When Mn substituting for Ge (site 1 of 2) in R8 Ge (space group R-3) (under +2.4% of biaxial strain in the (0001) plane, 2.5% Mn) is calculated with PBE, the density of states within about 0.4 eV of the Fermi level is 0.231 states/eV per atom, the spin polarisation near the Fermi level is 5.86 %, the net spin moment of the cell is 3.466 μB and the largest spin moment on one atom is 3.378 μB.
We ran PBEsol on NaCl-type LaS and found that its density of states within about 0.4 eV of the Fermi level is 0.515 states/eV per atom.
When CSi3 (space group #10) is calculated with r²SCAN, the density of states within about 0.4 eV of the Fermi level is 0.139 states/eV per atom.
When CGeSi2Sn (space group #8) is calculated with PBEsol, the density of states within about 0.4 eV of the Fermi level is 0.254 states/eV per atom.
When Cd replacing Ga (6-fold site) in Ga3Pt2 (space group #164) (doped with 11.1% cadmium) is calculated with PBE+rVV10L, the density of states within about 0.4 eV of the Fermi level is 0.260 states/eV per atom.
When a neutral Mo vacancy in MoGaAs (space group Fmm2) (under +0.8% of biaxial strain in the (110) plane, 27-atom cell) is calculated with rev-vdW-DF2, the density of states within about 0.4 eV of the Fermi level is 0.298 states/eV per atom.
We ran PBEsol on Cu substituting for Ni (next to 4 Pt and 6 Si) in Pt4Ni4Ge3Si5 (space group Pm) (1 in 8) and found that its density of states within about 0.4 eV of the Fermi level is 0.297 states/eV per atom.
We ran r²SCAN on Si replacing As in AlAsInSb (space group #160) (doped with 14.3% silicon) and found that its density of states within about 0.4 eV of the Fermi level is 0.396 states/eV per atom.
When Sn replacing Bi in Laves phase Bi2Cs (space group #227) (substitution level 1/16) is calculated with r²SCAN (remark: doubtful), the density of states within about 0.4 eV of the Fermi level is 0.348 states/eV per atom.
We ran LDA on Sb replacing Ge in C3GeSi3Sn (space group #156) (substitution level 1/4) and found that its density of states within about 0.4 eV of the Fermi level is 0.200 states/eV per atom.
When C3Hf2Zr (space group #164) is calculated with r2SCAN+SOC, the density of states within about 0.4 eV of the Fermi level is 0.122 states/eV per atom.
When N replacing O in α-OSn (space group #129) (doped with 25% nitrogen) is calculated with LDA, the density of states within about 0.4 eV of the Fermi level is 0.194 states/eV per atom.
When a freestanding sheet of GeMoTe3 is calculated with PBE (remark: not the ground state; doubtful), the density of states within about 0.4 eV of the Fermi level is 0.342 states/eV per atom, the spin polarisation near the Fermi level is 36.79 % and the largest spin moment on one atom is 2.154 μB.
When Si4TaTi3 (space group #47) is calculated with PBE, the density of states within about 0.4 eV of the Fermi level is 0.582 states/eV per atom.
When Bi2Fe12PbSn (space group #187) is calculated with PBEsol, the density of states within about 0.4 eV of the Fermi level is 0.685 states/eV per atom, the spin polarisation near the Fermi level is -11.90 %, the largest spin moment on one atom is 2.415 μB and the energy of mixing from Fe6SnBi and Fe6PbBi in the P-6m2 structure is 2.357 meV/atom.
We ran PBE on CNTaZr (space group #160) (ε_biaxial = +4.5%, strain plane (0001)) and found that its density of states within about 0.4 eV of the Fermi level is 0.338 states/eV per atom.